When the (001) surface of SrTe2 [Pa-3] (4.0 Å film) is calculated with GGA-PBE, the EA is 3.11 eV.
When a neutral vacant Ti site (VTi) in TiNiSi2 [P4/mmm, #123] (32 atoms/cell) is calculated with GGA-PBEsol, the mean outward displacement of first-shell atoms from the defect site is -0.117 Å and the maximum host-atom displacement is 0.125 Å.
When As at the Ge position (AsGe) in A15 niobium-germanium (1 in every 8 substituted) is calculated with r²SCAN, the substitution energy is -0.40 eV.
When an atomically thin sheet of In3GaSe3S [Pm, #6] (thickness of 2 layers) is calculated with PBE+D3(BJ) (remark: doubtful), the harmonic mean of the directional hole effective masses is 2.450 m_0.
When Ga substituting for Ge in HfGeO4 [Cmmm] (1 in 4) is calculated with r²SCAN (remark: doubtful: it includes the strain energy of another functional's geometry), the substitution energy is 1.15 eV.
When an atomically thin sheet of BiSbSeTe2 [R3m, #160] (thickness of 2 layers) is calculated with PBEsol+D3 (remark: doubtful), the EA is 4.65 eV.
We ran r²SCAN on Ti at the Mo position (TiMo) (6-fold site) in Nb3Mo3Al2C4 [P-3m1, #164] (16.7% Ti-doped) and found that its N(E) within ~0.4 eV of E_F is 0.417 states/eV per atom.
We ran MACE-MPA-0+D3(BJ) (machine-learned potential) on BiSbSTe2 [R3m] (remark: without LO-TO splitting) and found that its top zone-centre optical mode is 221 cm⁻¹.